With PBEsol, we obtain for Mg substituting for Na (11-fold site) in hexagonal Na3Sb (P63/mmc) (1 in 18) a cell length a of 5.302 Å, a mean dopant-site bond length (CN = 11) of 3.327 Å and a ΔV<sub>atom</sub>/V<sub>atom</sub> of -0.421 %.
With PBE, we obtain for the α-cristobalite SiO<sub>2</sub>(101) surface (8.0 Å film) (remark: doubtful: it includes the strain energy of another functional's geometry) a γ<sub>surf</sub> of 1.10 J/m2. Experimentally, SiO2 (phase not stated) has a mean surface energy of 0.3 J/m².